DFT results

We ran AM05 on GaAl6Sb3As4 (C2/m, no. 12) and found that its density of electronic states g(E) within roughly 0.4 eV on either side of the Fermi level is 0.377 states/eV per atom.

We ran r2SCAN+rVV10 on Zr5VC6 (P-3m1, no. 164) (cell parameters taken from Ta5VC6) and found that its density of electronic states g(E) within roughly 0.4 eV on either side of the Fermi level is 0.234 states/eV per atom.